Simulation summary

LDA+U predicts that Li2CrF6 (lithium chromium fluoride) (P4_2/mnm) has a largest single-site spin moment (m_max) of 1.953 μ_B.

DFT (LDA) gives substitutional Sb on the Hg site (site 1 of 2) in AgHg2BSe4 (I-4) (1 out of 8) (remark: doubtful: it includes the strain energy of another functional's geometry) a substitution energy of 1.63 eV.

EAM (force field) gives TiCu2 intermetallic (P6/mmm) a lowest optical phonon frequency at Γ (imaginary shown as negative) of -53.70 cm-1.

DFT-r2SCAN predicts that Hf5MoN6 (hafnium molybdenum nitride) (P-62m) has a density of states within about 0.4 eV of the Fermi energy of 0.320 states/eV per atom.

N12-SX gives substitutional Cr on the Mo site (site 1 of 3) in Mo3SnS7Te (P3m1) (1 out of 9) a total magnetization of the cell of 0.099 μ_B and a largest single-site spin moment (m_max) of 1.853 μ_B.

DFT-PBEsol gives a neutral Al vacancy (5-fold site) in BaPtAl6 intermetallic (P4/mmm) (periodic cell with 32 atoms) a density of states within about 0.4 eV of the Fermi energy of 0.354 states/eV per atom.

MACE-MPA-0 (machine-learned potential) gives PtAgO2 (platinum silver oxide) (P2/m) a formation enthalpy of -0.46 eV per atom.

BEEF-vdW predicts that LiAgAl2Se4 (lithium silver aluminum selenide) (I-4) has an electron effective mass of 0.20 m_0.

PET-OMat-S (machine-learned potential) predicts that MoNiAu2 (P4mm) has a compression modulus of 165 GPa.

DFT-r2SCAN predicts that a neutral Al-on-Ru antisite in MnRuNiAl intermetallic (F-43m) (vs. pure elements, 32 atoms/cell) has an E_form of 0.41 eV.

DFT-r2SCAN gives Co substituting for S (site 3 of 8) in AsS2 (P21) (1 in 16) a total magnetization of the cell of 1 μ_B and a largest single-site spin moment (m_max) of 1.306 μ_B.

DFT-r2SCAN gives PtCu5 intermetallic (P2/m) a unit-cell edge length a of 4.373 Å, a unit-cell parameter b of 2.692 Å, a c of 6.262 Å, a density of 11.56 g/cm³, an average distance from each atom to its closest neighbor of 2.519 Å and a lattice angle β of the conventional cell of 92.74 degrees.

HSEsol predicts that a neutral Cu vacancy in a sheet of CuAlTe2 (copper aluminum telluride) (periodic cell with 36 atoms) (remark: doubtful: the run may have ended in a false, metastable or unconverged electronic or spin state) has a CBM depth below vacuum of 5.07 eV.

vdW-DF3-opt2 predicts that a (100) film of BaCaZn (about 14 Å thick (on the ordered crystal's own axes), with Cd for the outermost Ca) has a vacuum work function of 3.02 eV.

optPBE-vdW predicts that the (001) surface of VCoSi (Pnma) (6.8 Å film) has a vacuum work function of 4.57 eV.

DFT-r2SCAN gives a (010) slab of NaNiO2 (sodium nickel oxide) (P2_1/c) (slab thickness = 9.0 Å) an average distance from each atom to its closest neighbor of 1.976 Å, a geometric slab thickness excluding atomic radii of 7.858 Å and a minimum distance between any two atoms of 1.867 Å.

SevenNet-0 (machine-learned potential) predicts that Mg12Sc intermetallic (I4/mmm) has a C44 of 13.18 GPa and a polycrystalline Poisson's ratio ν (Hill average) of 0.347.

When undoped Al2O3 (θ, C2/m) is measured, the band gap is 7.4 eV. AM05 predicts that a neutral Al vacancy (4-fold site) in θ-Al2O3 (periodic cell with 30 atoms) has a calculated widest DOS gap near the Fermi level EF of 4.504 eV and a calculated occupied-unoccupied gap of 0.116 eV.

DFT-r2SCAN gives neutral interstitial Hg in CdHg3Zn2Te6 (cadmium mercury zinc telluride) (Pm) (periodic cell with 24 atoms) a calculated occupied-unoccupied gap of 0.000 eV.

DFT-PBEsol predicts that the ordered Hf0.2Zr0.8C(110) surface (I4/mmm) (slab thickness = 9.3 Å) has a vacuum work function of 4.08 eV.

DFT (LDA) predicts that a (110) slab of InNiBi intermetallic (F-43m) (slab thickness = 11.2 Å) has a surface formation energy of 0.87 J/m².

DFT-r2SCAN predicts that a (11-20) slab of ZrNb3Al2C2 (zirconium niobium aluminum carbide) (P3m1) (slab thickness = 4.7 Å) has a vacuum work function of 3.64 eV.

DFT (LDA) gives a two-dimensional crystal of In2Ga2SSe3 (Pm) (layer count 2) (remark: doubtful) a CBM depth below vacuum of 4.87 eV.

DFT-PBEsol gives a (110) slab of Zr2NbBi intermetallic (P4/mmm) (slab thickness = 10.4 Å) a calculated Eg of 0.00 eV.

r2SCAN+D3(BJ)-ATM predicts that substitutional Bi on the S site in BeCd3S4 (beryllium cadmium sulfide) (P-43m) (1 out of 16) has a total magnetization of the cell of 1 μ_B and a largest single-site spin moment (m_max) of 0.198 μ_B.

DFT-PBEsol gives a (001)-oriented film of Rh3Ni4 intermetallic (~12 Å thick ({100} of the parent cubic lattice), outermost Rh replaced by Ir) (remark: doubtful) a density of states within about 0.2 eV of the Fermi energy of 1.772 states/eV per atom and a largest single-site spin moment (m_max) of 0.643 μ_B.

HSEsol gives a (010) slab of NbCoAl intermetallic (Pnma) (slab thickness = 3.9 Å) a density of states within about 0.2 eV of the Fermi energy of 0.397 states/eV per atom.

DFT-PBEsol gives substitutional Hf on the Ta site in Ta2CoAl3 intermetallic (R-3m) (1 out of 8) a substitution energy of -0.13 eV.

DFT-HSE06 predicts that substitutional In on the Al site in YGaAl2 intermetallic (P4/mmm) (1 out of 16) has a density of states within about 0.4 eV of the Fermi energy of 0.298 states/eV per atom.

DFT-HSE06 gives CsZn4P3 (cesium zinc phosphide) (P4/mmm) a calculated widest DOS gap near the Fermi level EF of 0.884 eV and a calculated occupied-unoccupied gap of 0.884 eV.

MACE-MPA-0 (machine-learned potential) gives RhPt2Cu2Ni3 intermetallic (C2/m) a formation enthalpy of -0.05 eV per atom.

DFT-PBEsol gives substitutional Ru on the Cu site (next to 4 Al and 4 Cu) in β1-Cu3Al (1 out of 24) (remark: doubtful) a substitution energy of -0.12 eV.